Computed values

BCl2 adsorbed on Mo(321) precovered with 23.4 B per nm², 1.11 nm² cell; rev-vdW-DF2 (remark: this method missed its lab check on clean surfaces; the layer has a lower arrangement that the search missed); formation energy referenced to gas-phase HCl, BH3 and H2 -2.88 eV
F on O's site in amorphous InGaZnO4 of low density (4.75 g/cm³), at an O site originally bonded to In at 2.11 Å, In at 2.14 Å, In at 2.26 Å, Fermi level at the conduction band minimum, against ½F2 and ½O2; r²SCAN (remark: a learned potential made the glass; not checked against measurements; one site in one model); charged-state formation energy (q = +1) -1.36 eV; charged-state formation energy (q = -1) -0.55 eV
cyclo[CCCH2CH2CCCHCH] adsorbed on Ru(0001); rev-vdW-DF2 (remark: this method missed its lab check); ΔE_form (ref. CH4(g) and H2(g)) 7.41 eV
Rh(CH3C(O)CHC(CH2)O)(acac) adsorbed on Rh(111), acac: acetylacetonate; r2SCAN+rVV10//rev-vdW-DF2 (remark: the same calculation in rev-vdW-DF2 missed its lab check; the slab's lower magnetic state isn't used); formation energy ΔEf with respect to solid rhodium and gaseous CH4, H2O and H2 9.51 eV
an O vacancy near the interface of amorphous HfO2 on amorphous InGaZn4O7, 0.2 Å into the amorphous HfO2 from interface 1, at a site bonded to 2 Hf + 1 Zn, Fermi level at the VBM of amorphous InGaZn4O7, against O2 molecules; r²SCAN (remark: one site in one model; the defect moves or rebonds away from this site; a lower structure may be missing; not checked against measurements); ΔHf (q = +2) -1.29 eV